DFT results

crystal, case, theory, mean Bader charge (added F bonded to 1 C) [e], mean F-C bond length (added F bonded to 1 C) [Å]
"diamond(100)-(2×1), with one H on each dimer atom, after replacing 11.9 H per nm² by F", 1.01 nm² surface cell, r2SCAN+rVV10, -0.66, 1.362